Simulation summary

We ran r2SCAN+rVV10 on polar orthorhombic (Pca21) ZrO2 with Ba on 3.12% of the cation sites and Ta on 6.25% of the cation sites (stress-free, one quasi-random Zr29Ta2BaO64 cell) and found that its volume per cation is 34.22 Å3 and its average anion off-centering along the polar direction, relative to the fluorite sites is 0.293 Å.
When a layer of atomic F on the Cu(111) surface (F areal density 9.9 atoms nm⁻²) is calculated with r2SCAN+rVV10 on rescaled rev-vdW-DF2 geometries (remark: the same calculation in rev-vdW-DF2 missed its lab check on pure metals), the mean adsorption energy per F atom (F taken from gaseous HF minus ½ H2, negative if exothermic) is -0.32 eV.
When m-HfO$_{2}$ (space group P21/c) with substitutional Nb at 6.25% of cation sites and N at 3.12% of anion sites (σ = 0, single SQS configuration, Hf$_{30}$Nb$_{2}$O$_{62}$N$_{2}$) is calculated with DFT-LDA (remark: not checked against measurements), the relative energy (polar Pca2_1 phase = 0) is -59.1 meV per formula unit.
When interstitial C next to interstitial H in 4H-SiC (space group P63mc) (4H polytype, charge 0, spin 1/2, about Cs symmetry, nucleus: Si with 4 C at 1.81 to 1.89 Å, 2.59 Å from the atom with the most spin, mean of 2 alike) is calculated with PBEsol on HSE06 geometries, the Voronoi spin population of the atom is 0.033 electrons.
We ran RPBE + a wind-force scattering model on the hop of a host Lu atom into an adjacent Lu vacancy in LuSi (space group Cmcm) (d = 3.58 Å, Δ(x, y, z) = (-0.5, 0.22, -0.5) in fractional coordinates) (remark: the same calculation in r2SCAN missed its lab check; its sign is often wrong in transition metals) and found that its electron-wind coefficient K = Z*$_{wind}$ ρ for current along the jump (negative for a push along the electron flow) is -172 μΩ cm.
When an O atom (bonded to 1 In, 1 Ga and 1 Zn at 1.85 to 2.19 Å) in low-density a-InGaZnO$_{4}$ (ρ = 4.75 g/cm³) (no defects, quench #1) is calculated with r2SCAN with semicore states (remark: such values missed their lab check; a learned potential made the glass), the ¹⁷O QCC (C_Q) is 4.63 MHz.
We ran rev-vdW-DF2 with HSE06 band edges on a $\mathrm{As_{Ti}}$ center in anatase TiO$_{2}$ (Δμ$_{i}$ = 0 for all elements, relative to the elemental phases) (remark: not checked against measurements) and found that its defect formation energy at mid-gap is 5.50 eV and its most stable charge state with the Fermi level at midgap is 1 e.
We ran scalar-relativistic CCSD(T) on an isolated pair of neutral Li and Hg atoms (lowest electronic state found, relative to the separate atoms) (remark: not checked against measurements) and found that its interatomic potential energy U(r) at r = 1.3 Å is 12.88 eV, its interatomic potential energy U(r) at r = 1.4 Å is 9.106 eV, its interatomic potential energy U(r) at r = 1.5 Å is 6.499 eV, its interatomic potential energy U(r) at r = 1.6 Å is 4.673 eV, its interatomic potential energy U(r) at r = 1.8 Å is 2.407 eV and its interatomic potential energy U(r) at r = 2 Å is 1.159 eV.
When an O atom (bonded to 1 In and 2 Ga; 3.94 Å from the defect) at interstitial H (charge +1; as a hydroxyl; nearest metals In at 2.5 Å, In at 2.8 Å, In at 2.9 Å, In at 3.1 Å and In at 3.1 Å) in amorphous 3:1:1 indium-gallium-zinc oxide is calculated with LAK on r2SCAN geometries (remark: such values missed their lab check; a learned potential made the glass), the ¹⁷O QCC (C_Q) is 5.17 MHz.
We ran ωB97M-V/SMD//B3LYP-D4 with no outer waters on C$_{3}$H$_{8}$NO$_{3}$⁺(aq) (singlet, protonated at alcohol O, amine N and carboxyl O; ligand, in any protonation state: L-serinate) and found that its highest occupied molecular orbital (HOMO) energy is -10.871 eV, its E$_{LUMO}$ (possibly a diffuse state) is 0.799 eV, its solvation energy ΔE$_{solv}$ in implicit solvent is -323.8 kJ/mol and its dipole moment about the center of mass is 8.11 D.
When the initial uptake of MoCl5 after the inhibitor pivalic acid (100 Pa; a full layer wherever it stays) on bare Mo(110) versus amorphous Si3N4 with 4.3 NH2 and 4.3 NH per nm² (precursor at 10 Pa) is calculated with transition-state theory on rev-vdW-DF2//r2SCAN+rVV10 (no better than guessing on published processes) (remark: this method missed its lab check on sticking probabilities; first steps on ideal surfaces, not a film's selectivity; one patch of a glass that a learned potential made; the limits are for a further step that takes 1 s or no time; the slab has a lower form; this approach missed its lab check on selectivity; uptake on Si3N4 may be too low), the lower limit of log10 of the uptake-rate ratio Mo(110)/Si$_{3}$N$_{4}$ at 250 °C is 52.3 and the upper estimate of log10 of the uptake rate on Mo(110) relative to Si$_{3}$N$_{4}$ at 250 °C is 56.2.
We ran rev-vdW-DF2 on AlH(N(CH3)2)2 adsorbed on Al-terminated Al3Ta(110) and found that its d_Al–H of the adsorbed species is 1.76 Å.
We ran RPBE on pseudomorphic Ta on bare cubic TaN(100) (remark: the same calculation in r2SCAN+rVV10 missed its lab check on wetting; includes a change of the substrate itself; a soft, vacancy-free slab, unlike the real crystal; the slab's layers can slide, which moves energies by 0.2 eV) and found that its ΔE per atom for adding monolayer 3 from unstrained bulk metal is 0.01 eV.
When the second intermediate in the aqueous cleavage of the Zn-O bond of Zn(OH)(H2O)2-OSn(OH)3 (a cluster model of an oxide of In, Ga, Zn or Sn, such as IGZO or ITO) by HF2⁻ (3 further explicit waters, etchant at 1 mol/L, a path on which the metal first binds the new group; at this point: with the bond whole and a new group other than water on the metal) is calculated with B3LYP-D4/C-PCM, the interatomic distance r(Zn-O) for the bond to the departing group is 1.983 Å.
When the aqueous conversion of [InF3(H2O)4] (pentagonal bipyramidal, singlet) to [InF3(H2O)2] (trigonal bipyramidal, singlet) (water in the balanced reaction taken as liquid) is calculated with PBE0-D3(BJ)/SMD//B3LYP-D4 with no outer waters (remark: not checked against measurements), the standard ΔG at 25 °C is -9.1 kJ/mol.
When gaseous Ru(acac)3 (10 Pa in 100 Pa of N2, acac: acetylacetonate) is calculated with unimolecular rate theory on PBE0-D3(BJ) (remark: the same calculation in ωB97M-V missed its lab check on main-group rates), the log10(k$_{max}$ / s⁻¹) for total one-step unimolecular decomposition at 100 °C, with k$_{max}$ an upper bound is -18.6, the log10(k$_{max}$ / s⁻¹) for total one-step unimolecular decomposition at 200 °C, with k$_{max}$ an upper bound is -10.8, the log10(k$_{max}$ / s⁻¹) for total one-step unimolecular decomposition at 300 °C, with k$_{max}$ an upper bound is -5.6, the log10(k$_{max}$ / s⁻¹) for total one-step unimolecular decomposition at 400 °C, with k$_{max}$ an upper bound is -1.7 and the lower-limit temperature for total one-step unimolecular decomposition at 0.01 s⁻¹ is 390 °C.
When CoSi$_{2}$ (space group Fm$\bar{3}$m) (fluorite lattice, stretched by the same strain in all directions in the (111) plane, thickness free to change) is calculated with r2SCAN meta-GGA (remark: past the first instability in r2SCAN), the energy relative to the unstrained crystal at 18% in-plane biaxial strain is 660.7 meV atom⁻¹, the energy relative to the unstrained crystal at 20% in-plane biaxial strain is 775.3 meV atom⁻¹, the energy relative to the unstrained crystal at 22% in-plane biaxial strain is 890.3 meV atom⁻¹ and the energy relative to the unstrained crystal at 24% in-plane biaxial strain is 1004.5 meV atom⁻¹.
We ran ωB97M-V//ωB97X-D3(BJ) on the gas-phase dissociation GeCl2(SMe2)⁺ → GeCl2 + Me2S⁺ (remark: not checked against measurements) and found that its dissociation energy at 0 K is 0.95 eV.
When a Zn atom (neighbours O at 1.95, 1.96 and 1.99 Å; H at 1.67 Å; nearest metal Zn at 2.79 Å; 1.67 Å from the defect) at interstitial H (charge -1; as H on metal; nearest metals Zn at 1.7 Å, Zn at 1.8 Å, Zn at 2.2 Å, Zn at 2.7 Å and Zn at 2.9 Å) in amorphous In-Ga-Zn oxide (In:Ga:Zn = 1:1:4) is calculated with LAK ΔSCF on r2SCAN geometries (remark: not checked against measurements; a learned potential made the glass; usually not the lowest form at this charge; without the cell's charged background, about 0.2 eV higher per unit of positive charge), the Zn 2p core-level binding energy shift relative to the Zn average in the defect-free film is 0.09 eV.
When rock salt AlN with Be on 4.17% of the cation sites and O on 4.17% of the anion sites (stress-free, one quasi-random Al46Be2N46O2 cell) is calculated with r2SCAN meta-GGA (remark: the same calculation in r2SCAN+rVV10 missed its lab check), the energy referenced to the wurtzite polymorph is 349.7 meV per formula unit.
When the reaction SiCl4 → SiCl3* + Cl* on dehydrated amorphous SiO$_{2}$ with 1.4 free OH groups per nm² and strained, exposed Si atoms (1.45 nm² supercell) is calculated with optB88-vdW//r2SCAN+rVV10 (remark: not checked against measurements; one patch of a glass that a learned potential made; the slab has a lower form), the E(adsorbed products) − E(separated reactants) is -3.23 eV.
When a $\mathrm{P_{Si}}$ center in hafnon (HfSiO$_{4}$) (net magnetization 0 μB (q = -1), 1 μB (q = -2)) is calculated with DD-r2SCAN (remark: it has rearranged away from the named sites; one charge is never the lowest (negative U); such values missed their lab check), the vertical defect-to-conduction-band transition energy, initial charge -2 is 3.20 eV and the vertical emission energy for radiative hole capture at charge state -2 is 5.39 eV.
When the Cr + I system (two neutral atoms in free space) (lowest state found, a positive value means I is the positive end of the dipole) is calculated with scalar-relativistic r2SCAN, the dipole moment at R = 2.2 Å is -3.69 D.
When Ru(CH2CHCCH2)(PhEt) adsorbed on Ru(10-15) (PhEt: ethylbenzene) is calculated with rev-vdW-DF2 (remark: some starts fell apart, so it may be short-lived), the d$_{min}$(Ru_ads-Ru_surf) is 2.50 Å, the minimum bond length from adsorbed-species carbon to surface ruthenium is 2.16 Å, the minimum bond length from adsorbed-species hydrogen to surface ruthenium is 1.97 Å, the maximum Ru-C bond length within the adsorbate is 2.28 Å, the longest C–C bond in the adsorbed species is 1.53 Å and the d_C–H of the adsorbed species is 1.15 Å.